Simulation summary

fluorinated monoclinic HfO2(-111), with 18.3 F per nm², reaction Hf(hfac)2* + 2 F* → Hf vacancy + HfF2(hfac)2(g) at a top Hf atom (originally bonded to 6 F; already out on the surface, 6.3 Å from its lattice site), in a rebuilt form of the surface, 1.31 nm² cell
functional: rev-vdW-DF2//r²SCAN+rVV10
remark: not checked against measurements; crowded by its periodic images; the surface has many rebuilt forms, and lower ones may exist; the surface is metastable, as it has a lower form
etch product desorption energy: 2.61 eV